## gaseous TiF4(SMe2), name: (dimethyl sulfide)tetrafluorotitanium
ωB97X-D3(BJ) results
largest fluorine–titanium–sulfur bond angle: 178 °